Task: estimate the MS0 result for rhombohedral Sc2SbTe (R3m).
Answer: calculated energy gap 0.0 eV

Q: What does HISS give for the (11-20) face of trigonal ordered Sr0.5Ca0.5AgAs (P-3m1) (6.7 Å film)?
A: The electron affinity (EA) is 3.7 eV.

Task: estimate the HSE06 result for the neutral antimony vacancy in orthorhombic La5Si2Sb (Fmmm) (32-atom cell) (remark: doubtful: the cells may differ in a second way, such as a distortion that only some of them made, so their differences needn't come from the stated change).
Answer: DOS near EF (about ±0.4 eV) 0.958 states/eV per atom

Q: What does PBEsol give for orthorhombic In3Zr2Sc (Cmmm)?
A: The volume is 21 Å3/atom.